Computed values

- polar o-HfO2 with 18.8% of the cations replaced by Pr and 4.69% of the O sites left vacant as compensation, unstressed, one Hf26Pr6O61 special quasi-random structure, single-domain, long axis labelled 1, positive 3 along the polarization relative to the fluorite parent phase: HSE06 (remark: not checked against measurements; the polar phase is strongly distorted) piezoelectric modulus e33 -0.77 C/m2, piezoelectric modulus e31 -1.22 C/m2, piezoelectric modulus e32 -0.63 C/m2, piezoelectric modulus e15 0.02 C/m2, piezoelectric modulus e24 0.32 C/m2
- amorphous indium zinc oxide with an atomic In:Zn ratio of 5:1, O atom (bonded to 3 In; 3.71 Å from the defect) at an O vacancy holding one H (charge -1; as H on metal; the missing O was bonded to 3 In; nearest metals In at 1.7 Å, In at 1.9 Å, In at 2.3 Å, Zn at 3.0 Å and In at 3.8 Å): LAK on r2SCAN geometries (remark: such values missed their lab check; a learned potential made the glass; it may ionize in a larger cell; metals trap two of the electrons, and in HSE06 such forms are almost never as stable as charge +1) ¹⁷O C_Q 4.73 MHz
- clean wurtzite ZnO(10-10), Cl atom (bonded to Mo, and to Zn of the surface) of intact adsorbed MoO2Cl2, adsorbed at an areal density of 0.75/nm²: PBEsol ΔSCF on r2SCAN+rVV10 geometries (remark: not checked against measurements; partly dissociated, with a bond stretched by over 18%; at best metastable, as a reacted form is lower) Cl 2p3/2 core-electron binding energy shift (ΔCEBE) relative to Cl bound to Mo in an isolated MoO2Cl2 molecule -2.56 eV
- C_3≡C• dangling bond near the interface of SiO2 on diamond(111), 0.7 Å into the diamond from interface 1, total charge +1, reaction: C-H + H on an anion → bare C + H2: r2SCAN + transition-state theory with a kT/h prefactor (remark: one path at one site in one model; not checked against measurements) base-10 logarithm of the zero-point-corrected forward rate in s⁻¹ at 125 °C -22.5, base-10 logarithm of the zero-point-corrected forward rate in s⁻¹ at 400 °C -7.8, decadic logarithm of the ZPVE-corrected rate constant of the reverse reaction in s⁻¹ at 125 °C 8.2, decadic logarithm of the ZPVE-corrected rate constant of the reverse reaction in s⁻¹ at 400 °C 10.3
- cubic indium(III) phosphide (space group F-43m), substitutional N impurity at the P site neighboring a substitutional O impurity at the P site (N_P–O_P), charge -1, C1 but nearly Cs symmetry, local vibrational mode: the highest of 5, mainly a stretch of In-N: r2SCAN proportion of the vibrational mode's kinetic energy localised on the nitrogen of the defect 0.94, modal KE fraction (In neighbour, 2.20 Å from defect N) 0.03, angle of the mode eigenvector to a ⟨111⟩ axis at the defect's nitrogen atom 17 degrees
- aqueous oxidation of the Si-As bond of SiH2(OH)-AsH2 (a cluster model of arsenic-doped silicon) by peracetic acid with HF, 3 additional explicit water molecules, 1 M preassociated etchant, stepwise oxidation: r2SCAN-D4/SMD//B3LYP-D4 (remark: this method missed its lab check) ΔG‡ at 25 °C (maximum rise in G from the reactants or any prior minimum) 57.0 kJ/mol, log10 of the Eyring rate constant per bond (s⁻¹) at 25 °C and 1 M preassociated etchant 2.8
- gas-phase dissociative ionization e⁻ + Co(CO)2(NO)(SMe2) → Co(CO)2(SMe2)⁺ + NO + 2 e⁻: PBE0-D3(BJ)//ωB97X-D3(BJ) (remark: not checked against measurements) thermodynamic energy threshold E_thr at 0 K 8.00 eV
- slab model of the tetragonal Hf0.5Zr0.5O2 (101) surface (P42/nmc, free-standing, 6 cation layers), indexed on a 3.6 × 3.6 × 5.2 Å cell, Hf and Zr in alternate planes, with 2 H2O taken up on each face, doped with 2 Y for Hf and 1 O vacancy per 45 Å² cell, dopants in the outermost cation layer at the face with the higher vacuum level before doping: one-shot HSE06 on r2SCAN+rVV10 orbitals and geometries (remark: not checked against measurements) E_sol vs. Y2O3 (bixbyite, consumed) and HfO2 (monoclinic, released) -0.626 eV per Y
- F-43m BP with [Si_B] = 2.7×10²¹ cm⁻³ (6.25% of B sites), periodic neutral impurities, r2SCAN lattice of the undoped host, spin-orbit coupling neglected: HSE06 on r2SCAN geometries (remark: not checked against measurements) penetration of the Fermi level into the conduction band of the impurity-free host with as many electrons in a uniform positive background 0.486 eV
- PtAl2 (space group Fm-3m), S trapped at a vacancy of Pt: RPBE on rescaled r2SCAN geometries (remark: not checked against measurements; the lowest interstitial has a host atom off its site, which may take a high barrier to reach; in the undisturbed crystal it would dissolve less, bind to vacancies much more strongly and perhaps move faster) log10 of the vacancy-to-host-atom ratio at which half of the sulfur is trapped at 100 °C -30.6, log10 of the vacancy-to-host-atom ratio at which half of the sulfur is trapped at 400 °C -17.0, log10 of the vacancy-to-host-atom ratio at which half of the sulfur is trapped at 800 °C -10.7
- pristine tantalum (110) substrate, surface Ta atom (bonded to 10 Ta, and to 2 Cl of the adsorbate; 0.1 Å above the adsorbate-free surface's top heavy atom) beside reacted Si2Cl6 (split into ClSi (on Ta), 5 × Cl (on Ta) and Si (on Ta)), adsorbed at an areal density of 0.81/nm²: r2SCAN on r2SCAN+rVV10 geometries (remark: other products may be lower) Ta Bader charge (ground state) 0.38 e, q_Bader(Ta) with the core hole (hole charge included) -0.31 e
- amorphous La2Hf2O7, reaction La-O + NH3 → La-NH2 + H-O of one molecule with one La-O bond, at one 2.55 Å bond picked as typical, with the attacked La bonded to 8 O, and the leaving O to 1 Hf and 3 La at angles of 101°, 111° and 115° to the bond: r2SCAN+rVV10 (remark: barely checked against measurements; a learned potential made the glass; other bonds change too; probably about 0.2 eV too low, to judge by coupled cluster on molecules; the search is unsure in glasses with a metal; the attacked bond doesn't fully break; a higher saddle may lie on the way) ΔE‡ relative to the molecule's lowest minimum beside the bond 0.15 eV
- reaction Cu(hfac)(vtms)* → Cu(vtms)* + hfac* on Al-terminated θ-CuAl2(001) precovered with 1.6 CH3CH(CH2)CH3 per nm², 1.83 nm² cell, hfac: hexafluoroacetylacetonate, vtms: vinyltrimethylsilane, SiC5H12: rev-vdW-DF2 (remark: the layer has a lower arrangement that the search missed) Cu–O distance in the transition state, breaking bond 2.83 Å, absolute value of the transition-state imaginary frequency, frozen slab 48 cm-1, net Bader charge of the adsorbate at the transition state -2.80 e, ZPE correction to Ea,fwd -0.02 eV
- Co (cobalt) (space group P63/mmc), strained along the (11-20) plane normal, no lateral cell relaxation: PBEsol bond length d of the most stretched Co–Co pair at a tensile strain of 0% 2.457 Å, bond length d of the most stretched Co–Co pair at a tensile strain of 1.2% 2.487 Å, bond length d of the most stretched Co–Co pair at a tensile strain of 3% 2.531 Å, bond length d of the most stretched Co–Co pair at a tensile strain of 6% 2.605 Å, bond length d of the most stretched Co–Co pair at a tensile strain of 9% 2.678 Å
- gas-phase dissociative ionization e⁻ + MoO(NMe2)2 → MoO(NMe2) + NMe2⁺ (rearranged) + 2 e⁻: ωB97M-V//ωB97X-D3(BJ) (remark: not checked against measurements) thermodynamic energy threshold E_thr at 0 K 9.05 eV
- RuSi (space group Pm-3m), free-standing 0.96 nm diameter [110] nanowire, 24 atoms per repeat, as Ru12Si12: r2SCAN fraction of bulk bonds broken in the ideal cut (bond cutoff 3.03 Å) 27 %, fraction of atoms with CN < CN_bulk in the ideal bulk-truncated structure 75 %